{"compound": "MgO (magnesium oxide)", "space_group": "#225", "system": "Sr_Mg, electrically neutral, 1x10^20 defects/cc", "method": "r2SCAN + T-matrix and Boltzmann transport", "remark": "this method missed its lab check", "phonon thermal conductivity at 300 K with mean free paths limited to 20 nm by boundary scattering [W/mK]": 16.0, "phonon thermal conductivity at 300 K with mean free paths limited to 100 nm by boundary scattering [W/mK]": 24.1, "phonon thermal conductivity at 300 K with mean free paths limited to 1000 nm by boundary scattering [W/mK]": 31.7}
{"compound": "Co substituting for Al at the (101)[010] symmetric tilt grain boundary in θ-CuAl2", "system": "solute coverage of 4.34 nm⁻²", "method": "PBEsol + Landauer transport", "remark": "the same calculation in r2SCAN missed its lab check on pure metals' clean boundaries; a lower structure of the clean boundary exists; what a magnetic solute adds depends strongly on the functional; the functionals differ on the solute's moment; may not be converged; its magnetic state is unsure", "specific resistance for spin-up electrons [fΩ m²]": 1.81, "spin-down RA product [fΩ m²]": 1.81}
{"compound": "wurtzite cadmium selenide", "system": "Br_Se, μ_i = μ_i(pure element) for every species", "method": "r2SCAN+rVV10 with HSE06 band edges", "remark": "not checked against measurements", "defect formation energy at mid-gap [eV]": -0.39, "equilibrium charge state for a mid-gap Fermi level [e]": 1}
{"compound": "the reaction NiCp(NO)(g) + 2/3 Si3H8(g) → NiSi2(s) + 2 C2H2(g) + CO(g) + 5/3 H2(g) + NH3(g)", "method": "ωB97M-V with measured sublimation enthalpies and rev-vdW-DF2's formation energy of the solid", "remark": "this method missed its lab check", "reaction enthalpy ΔH at T = 298 K [eV]": -1.22}